Calculated properties

Calculations on potassium iron telluride (K4FeTe3) (space group P21/m) with r²SCAN yield a calculated smallest direct gap of 1.69 eV.

Calculations on CuZnNiO3 (space group Cm) with r²SCAN+U yield a ρ of 6.77 g/cc and an energy above the lowest-energy combination of other phases of 74 meV/atom.

With r²SCAN+U, we obtain for manganese scandium thorium oxide (MnScThO5) (space group P-1) a ρ of 6.96 g/cc.

With r²SCAN, we obtain for niobium platinum germanide (NbPtGe) (space group Pnma) a net magnetization of 0.00 μB per atom.

Calculations on Cd2BeTe3 (space group Cc) with r²SCAN+rVV10 yield a volume of 29.9 Å^3/atom.

Calculations on Rb2BeC17 (space group P-62m) with HSE06 yield a calculated E_gap of 0.68 eV.

With r²SCAN, we obtain for FeAl2 intermetallic (space group P4/mmm) a largest local moment of 1.79 μ_B, a magnetisation μ_0M of 0.00 T, an abs((N_↑ − N_↓)/(N_↑ + N_↓)) at E_F of 0.00 % and an E(lowest non-FM order) − E(FM) of -83.2 meV per magnetic atom.

With r²SCAN, we obtain for La3O4F (space group R-3m) an enthalpy of formation of -3.86 eV/atom.

With r²SCAN, we obtain for thallium palladium titanium oxide (TlPd2TiO5) (space group Imma) an enthalpy of formation of -1.47 eV/atom.

Calculations on lithium barium beryllium boride (Li4Ba4BeB29) (space group P4mm) with r²SCAN (remark: the magnetic order is undecided) yield a largest local moment of 0.07 μ_B, a magnetisation μ_0M of 0.02 T and an abs((N_↑ − N_↓)/(N_↑ + N_↓)) at E_F of 9 %.

With r²SCAN, we obtain for LaO24Sc2Sr7V6 (space group C2/m) an enthalpy of formation of -3.18 eV/atom.

With r²SCAN, we obtain for lithium nickel hydride (LiNiH3) (space group Pm-3m) a calculated E_gap of 0.00 eV.